| crystal | symmetry | case | method | result |
|---|---|---|---|---|
| In₄N₃As | Amm2 | -1% biaxial strain in the (010) plane | GFN1-xTB (tight binding) | average volume per atom 19.2 Å3/atom |
| In₈NAs₄Sb₃ | P3m1 | - | PBEsol | mass density 5.753 g/cm³; average nearest-neighbour interatomic distance 2.596 Å; a 4.316 Å; unit-cell edge length c 28.58 Å; avg. 1NN shell distance (In site) 2.651 Å |